Within DD-r²SCAN, Ca on Hf's site next to interstitial H in monoclinic HfO2 (P21/c) (in its lowest form at each charge) (remark: not checked against measurements) is found to have a relaxation volume (charge state -1, electron reservoir at the VBM) of 9.3 Å^3, a relaxation volume for q = -1, EF at the CBM of 8.0 Å^3, a change in formation energy per unit tensile biaxial strain in the (001) plane for charge state -1 with the Fermi level at the valence band maximum of -182 meV/% and a strain coefficient of the formation energy for uniaxial stress along [100], tension positive, charge state q = -1, EF = VBM of -122 meV/%.
B on Mg's site next to Ga on Mg's site in MgO (Fm-3m) (in its lowest form at each charge) was studied in DD-r²SCAN (remark: not checked against measurements), where its defect relaxation volume for q = 0 equals 13.6 Å^3, its lower bound over defect orientations of the formation energy change per unit tensile biaxial strain in the (001) plane, defect charge 0 equals -258 meV/%, its (dE_f/dε_∥)_max over orientations, (001) biaxial strain, tension positive, q = 0 equals -128 meV/%, its lowest slope of formation energy vs. tensile strain among defect orientations, uniaxial stress along [110], charge 0 equals -155 meV/% and its rate of change of the formation energy with uniaxial-stress tensile strain along [110], q = 0, highest value over orientations equals 35 meV/%.
Within r²SCAN, the O-S pair (O_{i}–S_{O}) in β-gallium(III) oxide (C2/m, monoclinic) (minimum-energy configuration at every charge state) (remark: the pair may not be bound; not checked against measurements) is found to have a relaxation volume (charge state -2, electron reservoir at the VBM) of 31.7 Å^3, a relaxation volume for q = -2, EF at the CBM of 17.2 Å^3, a change in formation energy per unit tensile biaxial strain in the (001) plane for charge state -2 with the Fermi level at the valence band maximum of -464 meV/% and a strain coefficient of the formation energy for uniaxial stress along [100], tension positive, charge state q = -2, EF = VBM of -96 meV/%.
Rh on Ge's site in rutile GeO2 (P42/mnm) (in its lowest form at each charge) was studied in r²SCAN (remark: not checked against measurements), where its relaxation volume (charge state -1, electron reservoir at the VBM) equals 5.6 Å^3, its relaxation volume for q = -1, EF at the CBM equals -2.6 Å^3, its change in formation energy per unit tensile biaxial strain in the (001) plane for charge state -1 with the Fermi level at the valence band maximum equals -70 meV/% and its strain coefficient of the formation energy for uniaxial stress along [100], tension positive, charge state q = -1, EF = VBM equals -19 meV/%.